According to r²SCAN, neutral interstitial H (H_i) in Pt5Co4Fe in Pmmm, orthorhombic (supercell of 40 atoms) has a DOS within ~0.4 eV of EF of 0.715 states/eV per atom, a spin polarisation in the vicinity of the Fermi level of -59.43 %, a total spin magnetic moment of the cell of 53.25 μ_B and a largest local spin magnetic moment μ_spin of 3.338 μ_B.
According to optB88-vdW, P at the Se position (P_Se) (site 2 of 5) in Hf5S3Se5Te2 in P3m1, trigonal (1 in every 15 substituted) has a DOS within ~0.4 eV of EF of 0.171 states/eV per atom.
According to optPBE-vdW, Pt2TiSe3Te3 in P3m1, trigonal has a DOS within ~0.4 eV of EF of 0.485 states/eV per atom, a spin polarisation in the vicinity of the Fermi level of 23.71 % and a largest local spin magnetic moment μ_spin of 0.331 μ_B.
At the HSE06 level, ZnNbTi2 in P4/mmm, tetragonal shows a DOS within ~0.4 eV of EF of 0.707 states/eV per atom.
At the MGGAC level, Ta substituting for Nb (site 3 of 3) in Nb3Si5C8 in P3m1 (16.7% Ta) shows a DOS within ~0.4 eV of EF of 0.314 states/eV per atom.
According to r²SCAN, In at the Sc position (In_Sc) (6-fold site) in Sc7Cl12 in R-3, rhombohedral (1 in every 14 substituted) has a DOS within ~0.4 eV of EF of 0.673 states/eV per atom.
According to PBEsol, Al at the Sn position (Al_Sn) in Sn3Zr5 in P63/mcm, hexagonal (1 in every 12 substituted) has a DOS within ~0.4 eV of EF of 0.630 states/eV per atom.
According to MS0, Fe at the Cr position (Fe_Cr) (12-fold site) in Cr23C6 in Fm-3m, cubic (1 in every 23 substituted) has a DOS within ~0.4 eV of EF of 0.703 states/eV per atom.
At the vdW-DF2 level, NbCaGe in I4/mmm, tetragonal shows a DOS within ~0.4 eV of EF of 0.619 states/eV per atom.
At the BEEF-vdW level, AgSn2 in I4/mmm shows a DOS within ~0.4 eV of EF of 0.397 states/eV per atom.
According to r²SCAN, BiAg4Ba2As3 in P-4m2, tetragonal (remark: doubtful) has a DOS within ~0.4 eV of EF of 0.258 states/eV per atom.
At the r²SCAN level, neutral antisite Sn on the Ge sublattice (Sn_Ge) (next to 1 Si and 3 Sn) in SnGe3Si in P1, triclinic (supercell of 30 atoms) shows a DOS within ~0.4 eV of EF of 0.061 states/eV per atom.